DFT results

Compound & Symmetry & Case & Functional & Remark & Result \\
\hline
ScAlO3 & R3c & -0.8% biaxial strain in the (0001) plane & rigid-ion Morse (force field) & - & E(ε) − E(0) 1.971 meV per atom; average in-plane stress (tensile positive) -3.971 GPa \\
rhombohedral Sn$_2$CGe & R3m, #160 & biaxially strained by +2.25% in the (0001) plane & MACE-MPA-0 (machine-learned potential) & - & E(ε) − E(0) 7.166 meV per atom; average in-plane stress (tensile positive) 2.279 GPa \\
orthorhombic Hf$_4$CN$_3$ & Cmmm, #65 & biaxially strained by +3% in the (100) plane & PET-OMAD-S (machine-learned potential) & - & E(ε) − E(0) 31.01 meV per atom; average in-plane stress (tensile positive) 13.83 GPa \\
trigonal ZnCd$_5$S$_3$Se$_3$ & P3m1, #156 & biaxially strained by -1% in the (0001) plane & Stillinger-Weber (force field) & - & E(ε) − E(0) 2.101 meV per atom; average in-plane stress (tensile positive) -1.350 GPa \\
monoclinic Nb$_2$TaAsP$_2$ & Cm, #8 & +2% axial strain in the [100] direction & DFT-PBE & - & E(ε) − E(0) 3.809 meV per atom; uniaxial stress (tension positive) 3.704 GPa \\
orthorhombic Mo$_3$WN$_4$ & Imm2, #44 & -3.6% axial strain in the [001] direction & DFT (LDA) & doubtful & E(ε) − E(0) 24.27 meV per atom \\
monoclinic MoW$_2$Ta & P2/m, #10 & biaxially strained by +2.25% in the (001) plane & EAM (force field) & - & E(ε) − E(0) 22.88 meV per atom; average in-plane stress (tensile positive) 9.748 GPa \\
WS3 & Pm-3m & +1.5% biaxial strain in the (001) plane & GFN1-xTB (tight binding) & - & E(ε) − E(0) 9.592 meV per atom; average in-plane stress (tensile positive) 3.813 GPa \\
Cu3Al5 & Pm & +2% uniaxial strain along [100], other dimensions held & EAM (force field) & - & E(ε) − E(0) 2.903 meV per atom; uniaxial stress (tension positive) 3.035 GPa \\
WMoO6 & Imma & +3% biaxial strain in the (001) plane, other dimensions held & DFT-PBEsol & - & E(ε) − E(0) 36.84 meV per atom; average in-plane stress (tensile positive) 13.80 GPa \\
trigonal Hg$_2$Cd$_2$S$_3$Se & P3m1, #156 & biaxially strained by +1% in the (10$\bar{1}$0) plane & DFT (LDA) & - & E(ε) − E(0) 1.121 meV per atom; average in-plane stress (tensile positive) 0.706 GPa \\
rhombohedral GaInSc$_2$Se$_6$ & R3, #146 & biaxially strained by +3% in the (0001) plane & SevenNet-0 (machine-learned potential) & - & E(ε) − E(0) 11.93 meV per atom; average in-plane stress (tensile positive) 2.526 GPa \\
trigonal GaIn$_3$Se$_4$ & P3m1, #156 & biaxially strained by -3% in the (0001) plane & PET-OMat-S+D3(BJ) (machine-learned potential) & - & E(ε) − E(0) 14.42 meV per atom; average in-plane stress (tensile positive) -2.904 GPa \\
tetragonal Fe$_2$Li$_2$PAs & P4mm, #99 & biaxially strained by +1% in the (110) plane & MACE-MPA-0 (machine-learned potential) & - & E(ε) − E(0) 1.299 meV per atom; average in-plane stress (tensile positive) 1.413 GPa \\
orthorhombic titanium orthosilicate (TiSiO$_4$) & Cmmm, #65 & +2.4% axial strain in the [100] direction & MACE-MPA-0 (machine-learned potential) & - & E(ε) − E(0) 6.551 meV per atom; uniaxial stress (tension positive) 9.269 GPa \\
SnSSe & P3m1 & -2.4% biaxial strain in the (0001) plane & r2SCAN+D3(BJ) & - & E(ε) − E(0) 14.03 meV per atom; average in-plane stress (tensile positive) -3.913 GPa \\
trigonal SiGe & P$\bar{3}$m1, #164 & biaxially strained by +2.4% in the (11$\bar{2}$0) plane & DFT-r2SCAN & - & E(ε) − E(0) 15.06 meV per atom; average in-plane stress (tensile positive) 4.515 GPa \\
Sn2GeSiO8 & Imm2 & -2.4% biaxial strain in the (001) plane & rigid-ion Morse (force field) & - & E(ε) − E(0) 17.41 meV per atom; average in-plane stress (tensile positive) -11.58 GPa \\
tetragonal Al$_4$CuNiW$_2$ & P4/mmm, #123 & biaxially strained by -0.8% in the (001) plane & PET-OMat-S (machine-learned potential) & - & E(ε) − E(0) 2.182 meV per atom; average in-plane stress (tensile positive) -2.656 GPa \\
CdHgSeTe & P3m1 & -3% biaxial strain in the (0001) plane & Stillinger-Weber (force field) & - & E(ε) − E(0) 14.99 meV per atom; average in-plane stress (tensile positive) -2.590 GPa \\
PtPdSe3S & P21 & +3% uniaxial strain along [010], other dimensions held & rev-vdW-DF2 & - & E(ε) − E(0) 8.584 meV per atom; uniaxial stress (tension positive) 4.250 GPa \\
tetragonal zirconium oxide (ZrO$_2$) & P4$_2$/nmc, #137 & +2% axial strain in the [110] direction & rigid-ion Morse (force field) & doubtful & E(ε) − E(0) 8.511 meV per atom; uniaxial stress (tension positive) 12.30 GPa \\
monoclinic Pd$_2$GeSi & P2$_1$/m, #11 & biaxially strained by +1.5% in the (010) plane & SevenNet-l3i5 (machine-learned potential) & - & E(ε) − E(0) 1.822 meV per atom; average in-plane stress (tensile positive) 1.227 GPa \\
33R-carborundum & - & -1% axial strain in the [1$\bar{1}$00] direction & PET-OMat-S (machine-learned potential) & - & E(ε) − E(0) 1.481 meV per atom; uniaxial stress (tension positive) -4.577 GPa \\
monoclinic Ni$_2$Pd$_2$SiGe$_3$ & Pm, #6 & biaxially strained by +1.2% in the (001) plane & MACE-MPA-0 (machine-learned potential) & - & E(ε) − E(0) 2.096 meV per atom; average in-plane stress (tensile positive) 1.881 GPa \\
rhombohedral Al$_3$ScO$_6$ & R3, #146 & +2.4% axial strain in the [0001] direction & DFT-PBEsol & - & E(ε) − E(0) 5.124 meV per atom; uniaxial stress (tension positive) 7.428 GPa \\
In2Ga2AlP5 & Cm & +2% biaxial strain in the (010) plane, other dimensions held & GFN1-xTB (tight binding) & - & E(ε) − E(0) 9.368 meV per atom; average in-plane stress (tensile positive) 3.067 GPa \\
orthorhombic Sn$_5$SSe$_2$Te$_2$ & Imm2, #44 & biaxially strained by +3% in the (100) plane & DFT-PBE & - & E(ε) − E(0) 9.896 meV per atom; average in-plane stress (tensile positive) 1.596 GPa \\
hexagonal SiGeC$_2$ & P$\bar{6}$m2, #187 & biaxially strained by -0.75% in the (10$\bar{1}$0) plane & GFN1-xTB (tight binding) & - & E(ε) − E(0) 1.029 meV per atom; average in-plane stress (tensile positive) -1.207 GPa \\
tetragonal V$_6$Na$_3$N$_{11}$ & P4bm, #100 & (100) biaxial strain, ε$_∥$ = +3.6%, ε$_⊥$ = 0 & PET-MAD-S 1.6 (machine-learned potential) & - & E(ε) − E(0) 14.26 meV per atom; average in-plane stress (tensile positive) 4.402 GPa \\
δ′-niobium mononitride & P6$_3$/mmc, #194 & +1.6% axial strain in the [1$\bar{1}$00] direction & MACE-MPA-0 (machine-learned potential) & - & E(ε) − E(0) 3.508 meV per atom; uniaxial stress (tension positive) 6.373 GPa \\
rutile HfO2 & P42/mnm & +3.6% biaxial strain in the (001) plane & DFT-PBE & - & E(ε) − E(0) 33.98 meV per atom; average in-plane stress (tensile positive) 11.51 GPa \\